{"compound": "ScTiN", "space_group": "P-6m2, No. 187", "method": "r2SCAN-L", "average volume per atom [Å³/atom]": 14}
{"compound": "Sc4InSnC2", "space_group": "P-6m2, No. 187", "method": "HSE12s", "average volume per atom [Å³/atom]": 18}